Formula & Symmetry & System & Method & Result \\
\hline
CaCr$_{0.5}$V$_{1.5}$O$_{4}$ & P2$_{1}$/c & substitutionally disordered alloy & HSE06 & computed energy gap 2.66 eV \\
orthorhombic-I HfO2 & Pbca & Nb on Hf's site & HSE06 & (+1/0) charge transition level above the VBM 3.66 eV; (+1/0) charge transition level below the CBM 2.31 eV; (0/−1) charge transition level above the VBM 4.34 eV; (0/−1) charge transition level below the CBM 1.63 eV \\
ordered Ga$_{0.5}$Al$_{0.5}$F$_{3}$ & R-3 & F$_{\mathrm{i}}$ center, under the most favorable growth conditions for the defect & r2SCAN with HSE06 band edges & E$_{form}$ at the VBM (q = +1) 1.20 eV; E$_{form}$ at the VBM (q = 0) 2.65 eV; E$_{form}$ at the VBM (q = -1) 6.87 eV \\
low-temperature monoclinic bismuth phosphate & - & Pm$_{\mathrm{Bi}}$ center, under the most favorable growth conditions for the defect & r2SCAN with HSE06 band edges & E$_{form}$ at the VBM (q = 0) 0.02 eV \\
m-zirconia & - & Ge$_{\mathrm{Zr}}$–O$_{\mathrm{i}}$ pair & HSE06 & pairing energy (energy cost of separating the pair) for Ge$_{\mathrm{Zr}}^{0}$ + O$_{\mathrm{i}}^{+2}$ ⇌ (Ge$_{\mathrm{Zr}}$–O$_{\mathrm{i}}$)$^{+2}$ 0.55 eV; pairing energy (energy cost of separating the pair) for Ge$_{\mathrm{Zr}}^{0}$ + O$_{\mathrm{i}}^{+1}$ ⇌ (Ge$_{\mathrm{Zr}}$–O$_{\mathrm{i}}$)$^{+1}$ 0.66 eV; pairing energy (energy cost of separating the pair) for Ge$_{\mathrm{Zr}}^{0}$ + O$_{\mathrm{i}}^{0}$ ⇌ (Ge$_{\mathrm{Zr}}$–O$_{\mathrm{i}}$)$^{0}$ 0.48 eV; pairing energy (energy cost of separating the pair) for Ge$_{\mathrm{Zr}}^{0}$ + O$_{\mathrm{i}}^{-2}$ ⇌ (Ge$_{\mathrm{Zr}}$–O$_{\mathrm{i}}$)$^{-2}$ 0.39 eV; pairing energy (energy cost of separating the pair) for Ge$_{\mathrm{Zr}}^{-2}$ + O$_{\mathrm{i}}^{-2}$ ⇌ (Ge$_{\mathrm{Zr}}$–O$_{\mathrm{i}}$)$^{-4}$ -0.18 eV \\
Ba3YMnS6 & R-3c & (01-12) surface, ending in half a plane of Ba over S & r2SCAN+rVV10 & γ$_{avg}$ 0.90 J m⁻²; half the trace of the mean surface stress tensor (tensile positive) 0.4 N/m \\
Ag$_{2}$F$_{8}$NiRh(010) slab & P2/m & a half layer of NiF$_{2}$ termination above Ag & r²SCAN & surface formation energy 0.55 J m⁻² \\
In$_{4}$Pd$_{2}$Y$_{5}$(100) slab & Pbam & Y termination above In & r²SCAN & workfunction 3.57 eV \\